Simulation summary

Sr2LuAgF8 (#139)
functional: MS0
mean electron effective mass: 0.59 electron masses

CsRbTeF6 (#143)
functional: OFR2
calculated band gap: 4.59 eV

TaNb5N6 (#174)
functional: PET-OMat-S (machine-learned potential)
volume: 11.7 Å³ per atom

ZrZnSi (#187)
functional: HSE
volume: 16.6 Å³ per atom

MgAu2ZnAl (#156)
functional: r²SCAN
lattice constant a: 4.446 Å
lattice constant c: 5.248 Å
density: 9.437 g/cm³
mean distance to the nearest neighbour: 2.562 Å

Bi3InS6 (#160)
functional: r2SCAN+D3(BJ)
mean electron effective mass: 0.24 electron masses

B2PAs (#115), P = 12 GPa
functional: DD-RSH-CAM
calculated band gap: 1.70 eV

Au3CoNi2O6 (#12)
functional: SevenNet-l3i5 (machine-learned potential)
remark: not the ground state
elastic Debye temperature: 260.0 K

nickel monosilicide (NiSi) (#71)
functional: r²SCAN
lowest optical phonon at the zone centre (negative if imaginary): -54.00 cm⁻¹

LaMgNi2Ga2 (#164)
functional: HSEsol
lowest optical phonon at the zone centre (negative if imaginary): 103.5 cm⁻¹

LuScTi4Co6 (I4/mmm), at 5 GPa
functional: GGA-PBEsol
net magnetic moment: 0.03 μB per atom

CaPtO3 (Cmcm)
functional: HSE
formation energy: -1.62 eV per atom